First-principles data

According to DFT (r2SCAN), tetragonal Ta₂CoRh [P4/mmm] has an Im ε_inter at ħω = 3 eV of 18 and an Im ε_inter at ħω = 5 eV of 14.
According to DFT (r2SCAN), La3Au3Si2 [Cmcm] has an Im ε_inter at ħω = 0.5 eV of 39, an Im ε_inter at ħω = 0.75 eV of 34, an Im ε_inter at ħω = 1 eV of 31, an Im ε_inter at ħω = 1.25 eV of 28, an Im ε_inter at ħω = 1.5 eV of 24 and an Im ε_inter at ħω = 2 eV of 17.
According to DFT (r2SCAN), monoclinic Ba₂Rh₂Ga₃ [C2/m] has an Im ε_inter at ħω = 3 eV of 12 and an Im ε_inter at ħω = 5 eV of 5.2.
At the DFT (r2SCAN) level, tetragonal VFePd₆ [P4/mmm] shows an Im ε_inter at ħω = 0.5 eV of 53, an Im ε_inter at ħω = 0.75 eV of 60, an Im ε_inter at ħω = 1 eV of 57, an Im ε_inter at ħω = 1.25 eV of 58, an Im ε_inter at ħω = 1.5 eV of 60 and an Im ε_inter at ħω = 2 eV of 29.
According to DFT (r2SCAN), Hf3ZrRu2 [P4/mmm] has an Im ε_inter at ħω = 3 eV of 14 and an Im ε_inter at ħω = 5 eV of 13.
According to DFT (r2SCAN), Ni9Si4B2 [I-42m] has an Im ε_inter at ħω = 3 eV of 12 and an Im ε_inter at ħω = 5 eV of 9.5.
At the DFT (r2SCAN) level, tetragonal Pd₅Cu₄Au₄ [I4/m] shows an Im ε_inter at ħω = 0.5 eV of 84, an Im ε_inter at ħω = 0.75 eV of 45, an Im ε_inter at ħω = 1 eV of 34, an Im ε_inter at ħω = 1.25 eV of 29, an Im ε_inter at ħω = 1.5 eV of 24 and an Im ε_inter at ħω = 2 eV of 17.
At the DFT (r2SCAN) level, cubic BaCuSi [P2₁3] shows an Im ε_inter at ħω = 0.5 eV of 70, an Im ε_inter at ħω = 0.75 eV of 18, an Im ε_inter at ħω = 1 eV of 4.5, an Im ε_inter at ħω = 1.25 eV of 11, an Im ε_inter at ħω = 1.5 eV of 19 and an Im ε_inter at ħω = 2 eV of 16.